First-principles data

DFT (r2SCAN) run on an O vacancy with added N near the interface of amorphous SiO2 on amorphous InGaZnO4, 0.8 Å into the amorphous InGaZnO4 from interface 1 (remark: one site in one model; a lower structure may be missing; includes a wider rearrangement of the stack; an unsure charge correction; not checked against measurements) finished: E_b(N) at E_F = E_V of a-InGaZnO4 (vs. free N atom, E_b > 0 means bound) = 7.46 eV, binding energy of N relative to a free N atom (positive if bound), Fermi level at midgap of amorphous InGaZnO4 = 5.19 eV
hybrid DFT (HSE06) run on oxygen vacancy with incorporated nitrogen near the interface between amorphous HfO2 and the amorphous In2O3 beneath it, d_int = 5.4 Å (in a-HfO2, from interface #1) (remark: one site in one model; a nearby site is lower; a lower state of another sort isn't counted; a lower structure may be missing; the passivant doesn't stay bonded at the defect; includes a wider rearrangement of the stack; an unsure charge correction; not checked against measurements) finished: E_b(N) at E_F = E_V of a-In2O3 (vs. free N atom, E_b > 0 means bound) = 7.89 eV, binding energy of N relative to a free N atom (positive if bound), Fermi level at midgap of amorphous In2O3 = 4.83 eV
DFT (r2SCAN) run on oxygen vacancy complexed with nitrogen in the vicinity of the interface of amorphous Al2O3 with bixbyite-type In2O3(001), 2.4 Å past interface 1 into the bixbyite In2O3 (remark: one site in one model; includes a wider rearrangement of the stack; not checked against measurements) finished: N binding energy at fixed charge state q = +2 (free-atom reference, positive = bound) = 1.39 eV
HISS run on oxygen vacancy with incorporated nitrogen near the interface between amorphous HfO2 and the amorphous SiO2 beneath it, d_int = 0.8 Å (in a-SiO2, from interface #1) (remark: one site in one model; not checked against measurements) finished: N binding energy at fixed charge state q = +1 (free-atom reference, positive = bound) = 3.97 eV, N binding energy at fixed charge state q = 0 (free-atom reference, positive = bound) = 5.04 eV, binding energy of N relative to a free N atom (positive if bound), Fermi level at midgap of amorphous HfO2 = 5.89 eV, binding energy with respect to atomic N (positive = exothermic binding) at E_F = E_C of amorphous HfO2 = 9.07 eV
DFT (r2SCAN) run on O vacancy with added N near the Al2O3/Si(001) interface, a-Al2O3 region, 0.2 Å from interface 1 (top face of Si(001) facing Al2O3) (remark: one site in one model; not checked against measurements) finished: energy gained on binding a free nitrogen atom when the Fermi level lies at the valence band maximum of silicon = 6.17 eV, nitrogen binding energy referenced to the free atom for a Fermi level in the middle of the silicon band gap (positive when bound) = 6.55 eV, BE relative to gas-phase atomic N (E_C − E_F = 0 in Si, positive = favorable binding) = 6.93 eV
hybrid DFT (HSE06) run on oxygen vacancy with incorporated nitrogen near the interface between amorphous HfO2 and the amorphous InGa3Zn2O8 beneath it, d_int = 0.2 Å (in a-HfO2, from interface #1) (remark: one site in one model; includes a wider rearrangement of the stack; a lower structure may be missing; not checked against measurements) finished: E_b(N) at E_F = E_V of a-InGa3Zn2O8 (vs. free N atom, E_b > 0 means bound) = 10.13 eV, binding energy of N relative to a free N atom (positive if bound), Fermi level at midgap of amorphous InGa3Zn2O8 = 5.84 eV